LAK on r2SCAN geometries run on Hf-doped InAs (F-43m, 5.6×10²⁰ cm⁻³, 3.12% of In sites substituted), periodically repeated neutral impurity, at the pure host's r2SCAN+rVV10 lattice constants, SOC not included (remark: the same calculation in HSE06 missed its lab check; dopant states pin the Fermi level, so the carrier count is an estimate) finished: Moss–Burstein shift from rigid-band filling of the pure host to the same electron concentration = 0.964 eV, optical effective mass of the undoped host in the rigid-band approximation at the same electron concentration = 0.206 mₑ, unscreened free-carrier plasma energy from rigid filling of the undoped host's conduction bands to the same electron concentration = 1.00 eV
r2SCAN-D4//ωB97X-D3(BJ) run on the gas-phase abstraction Al(CH3CH(CH3)O)(CH3)2 + Cl → Al(CH3CH(CH2)O)(CH3)2 + HCl finished: ΔHr(T = 298 K) = -19.5 kJ/mol
r2SCAN run on amorphous In-Ga-Zn-O (In:Ga:Zn = 1:4:1), In atom (bonded to 5 O; to 4 O without the defect; 2.05 Å from the defect) at an O vacancy holding one H (charge +1; as H on metal; the missing O was bonded to 1 In and 2 Ga; nearest metals Ga at 2.0 Å, In at 2.1 Å, Ga at 2.2 Å, Ga at 3.1 Å and In at 3.6 Å) (remark: not checked against measurements; a learned potential made the glass; without the cell's charged background, about 0.2 eV higher per unit of positive charge; with the core hole its sign may differ) finished: initial-state ΔBE(In 1s) vs. the In mean in the defect-free film = -0.05 eV, change in the atom's initial-state In 1s binding energy on introducing the defect = -0.20 eV
HSE06 on r2SCAN+rVV10 geometries run on antipolar o-Hf0.5Zr0.5O2 (Pbca) with 3.12% of cation sites occupied by Ga and 3.12% by P, 0 GPa, Hf15Zr15GaPO64 quasirandom supercell, single configuration (remark: not checked against measurements) finished: ΔE relative to the polar Pca2_1 phase = 6.8 meV per formula unit
r2SCAN run on W2C [P-31m], interstitial Cl, most stable site, Cl next to 8 C and 6 W (remark: rough, from a coarse k-mesh) finished: V_rel = 14.4 Å³
PBEsol on r2SCAN+rVV10 geometries run on short-circuited W(110)/Hf0.5Zr0.5O2(001)/W(110) capacitor with a polar Pca2_1 film, thickness 8 cation planes, ordered alloy, bcc W at the film's in-plane lattice, abrupt single-domain model, polarization from the cubic fluorite reference, at the top interface outermost cations entirely Ta plus 1/2 O per outermost cation, P pointing down, away from the top interface (remark: not checked against measurements) finished: Φn(top interface) − Φn(stoichiometric top interface) = 0.45 eV
ωB97M-V/C-PCM//B3LYP-D4 run on attack of OH⁻, accompanied by N(CH3)4⁺, that cleaves the Si–N bond of Si(CH3)(NH2)2-NHSiH3 (a molecular model of SiCN) in water, microsolvated by 3 additional H2O, c(preassociated etchant) = 1 mol/L, associative path (remark: this method missed its lab check; ωB97M-V's Si-N barriers are far below those from measured etch rates) finished: activation free energy at 25 °C (largest rise from the reactants or any earlier minimum) = 79.5 kJ/mol, log10 of the reaction rate per bond in 1/s from the Eyring equation at 25 °C with the preassociated etchant complex at 1 M = -1.1
LAK on r2SCAN geometries run on amorphous In-Ga-Zn-O (In:Ga:Zn = 3:2:1), In atom (bonded to 5 O; to 6 O without the defect; 2.81 Å from the defect) at an O vacancy holding two H (charge 0; as two H on metals; the missing O was bonded to 2 In, 1 Ga and 1 Zn; nearest metals Zn at 1.7 Å, Ga at 2.0 Å, In at 2.8 Å, In at 2.8 Å and In at 3.2 Å) (remark: such values missed their lab check, which had only other elements; a learned potential made the glass; includes a lasting rearrangement of the glass) finished: ¹¹⁵In NMR quadrupolar coupling parameter C_Q = 256 MHz
HSE06 on r2SCAN geometries run on InAlP2 in space group P-4m2 doped to 6.8×10²⁰ cm⁻³ with Te on the P sublattice (3.12% of sites), long-range-ordered alloy, regularly spaced neutral dopants, constrained to the pristine r2SCAN cell, no SO coupling (remark: this method missed its lab check; the sampled k-points may miss some valleys) finished: optical mass of the pristine host at the same free-electron density with compensating jellium = 0.415 mₑ, unscreened plasma energy ħω_p of the undoped host at the same electron density in jellium = 1.50 eV
HSE06 ΔSCF on r2SCAN+rVV10 geometries run on hydroxylated β-Ga2O3(010), with 5.8 terminal OH and 5.8 bridging OH per nm², C atom (in C11H25HfN3; bonded to 3 H and N; C-N 1.47 Å) of reacted HfCp(NMe2)3 (turned into C11H25HfN3 (with H2 from the slab, on O)), coverage 0.73 per nm² (remark: not checked against measurements; other products may be lower) finished: BE(C 1s) − BE(C 1s of C bound to 3 H and one N in gas-phase HfCp(NMe2)3) = 1.01 eV
TASK run on C interstitial near the SiO2/Si3N4 interface, 1.3 Å into the amorphous SiO2 from interface 2, bonded to 1 N + 1 O + 1 Si at charge +2, bonded to 1 O + 2 Si at charge -2 (remark: one site in one model; a metastable level in HSE06; its depth differs with its charge; the same calculation in HSE06 missed its lab check) finished: (+2/+1) charge transition level above the VBM of amorphous Si3N4 = 0.05 eV
r2SCAN+rVV10 run on isolated slab of 6 cation layers cleaved from bulk brookite TiO2 parallel to (111), orientation given in the axes of a 9.2 × 5.4 × 5.1 Å cell, both faces clean (remark: not checked against measurements) finished: avg. bond length (cation layer no. 1 from the surface, top/bottom avg.) = 1.900 Å, avg. bond length (cation layer no. 2 from the surface, top/bottom avg.) = 1.940 Å, avg. bond length (cation layer no. 3 from the surface, top/bottom avg.) = 1.943 Å